With ωB97M-V/SMD//B3LYP-D4, we obtain for Si–Si scission by HF(aq) in Si(OH)₃-Si(OH)₃ (Si cluster model) (extra explicit waters: 3, etchant: 1 M, mechanism: associative) (remark: this method missed its lab check) an electronic energy of the product complex relative to the separated reactants of -210.9 kJ/mol. With ωB97M-V/SMD//B3LYP-D4, we obtain for the aqueous cleavage of the Ge-O bond of GeH3-OH by HF (3 further explicit waters, etchant at 1 mol/L, associative path) (remark: this method missed its lab check) an electronic energy of the product complex relative to the separated reactants of -37.2 kJ/mol. With ωB97M-V/SMD//B3LYP-D4, we obtain for the reaction SiF₃-OH + H₃PO₄ + H₃O⁺ (Si–O cleavage, aq) (explicit solvation by 3 extra waters, 1 molar etchant in preassociated form, associative channel) (remark: this method missed its lab check) an electronic energy of the product complex relative to the separated reactants of -26.4 kJ/mol. With ωB97M-V/SMD//B3LYP-D4, we obtain for the aqueous cleavage of the Si-O bond of Si-OH at a corner of the cage Si4O6, whose other corners bear H (a cluster model of SiO2) by HF2⁻ (extra explicit waters: 3, etchant: 1 M, mechanism: associative) (remark: this method missed its lab check) an electronic energy of the product complex relative to the separated reactants of -84.4 kJ/mol. Calculations on the aqueous cleavage of the Mo-O bond of MoO2(OH)-OMoO2OH (a cluster model of MoO3) by HF2⁻ (6 further explicit waters, etchant at 1 mol/L, a path on which the metal first binds the new group) with ωB97M-V/SMD//B3LYP-D4 (remark: this method missed its lab check; includes the metal's uptake of water; the metal may hold too few waters; forms with a further bridge, which can be much lower, were left out) yield an electronic energy of the product complex relative to the separated reactants of -115.6 kJ/mol. With ωB97M-V/SMD//B3LYP-D4, we obtain for Si(OSiH₃)F₂–OSiH₃ + H2O (aqueous Si–O cleavage, SiO₂ cluster model) (in neat water with 6 additional explicit waters, associative route) (remark: this method missed its lab check) an electronic energy of the product complex relative to the separated reactants of -29.4 kJ/mol.